Calculated properties

Task: estimate the r²SCAN result for Co at infinite dilution in CuAl2-type diiron boride (remark: it replaces Fe).
Answer: heat of solution at saturation 0.11 eV, change of volume -1.2 Å³ per solute atom and solute moment 1.6 μB

Q: What does r²SCAN give for a dilute Ru impurity in ErCu4Al8 (I4/mmm, no. 139) (remark: it replaces Cu)?
A: The heat of solution at saturation is 0.09 eV and the change of volume is 2.1 Å³ per solute atom.

Task: estimate the r²SCAN result for Ga at infinite dilution in Ge1 Si1 Ti2 (P2$_1$/m) (remark: it replaces Ge).
Answer: heat of solution at saturation 0.16 eV and change of volume 0.4 Å³ per solute atom

Q: What does r²SCAN give for Si at infinite dilution in Sc$_2$RuAl$_3$ intermetallic (P6$_3$/mmc) (remark: it replaces Al)?
A: The heat of solution at saturation is 0.25 eV and the change of volume is -4.4 Å³ per solute atom.